CoPt2NiGe4 (Pm, No. 6), +1.6% uniaxial deformation along [100], cell otherwise fixed / DFT-r2SCAN / mean nearest-neighbour distance: 2.391 Å / shortest Pt–neighbor distance in the first coordination shell: 2.490 Å / maximum distance from Pt to its first-shell neighbors: 3.014 Å
Sc2CuS4 (I4/mmm, No. 139) / SevenNet-0 (machine-learned potential) / E_f: -1.0 eV atom⁻¹
LaGaSc2O6 (R3, No. 146) / DFT-PBE / cell length a: 5.478 Å / c-axis length: 14.23 Å / mass density: 5.314 g/cm3 / mean nearest-neighbour distance: 2.066 Å / shortest Sc–neighbor distance in the first coordination shell: 2.061 Å / maximum distance from Sc to its first-shell neighbors: 2.187 Å
CuAu-type In0.5Ga0.5As / DFT-HSE06 / calculated minimum vertical band gap: 0.725 eV [lab value: In0.5Ga0.5As (alloy, F-43m): band gap = 0.72 eV (polycrystal, 300 K, direct, n = 5e16 to 2.5e18 cm-3, photoconductivity)]